With LAK on r²SCAN geometries, we obtain for an H atom (of a hydroxyl; nearest O at 0.970 and 2.29 Å; its O has Zn at 2.09 Å (which has 4 O), In at 2.11 Å (5 O), In at 2.27 Å (5 O)) at an O vacancy holding two H (charge +2; as one H on metal and a hydroxyl; the missing O was bonded to 1 In, 1 Ga and 1 Zn; nearest metals Zn at 1.9 Å, In at 2.1 Å, Ga at 2.7 Å, Zn at 3.4 Å and Zn at 3.4 Å) in low-density amorphous structure of InGaZnO4 at 5.53 grams per cubic centimetre (remark: such values missed their lab check, which had only other elements; a learned potential made the glass) a C_Q(²H) of 0.287 MHz and a quadrupole asymmetry parameter η of 0.04.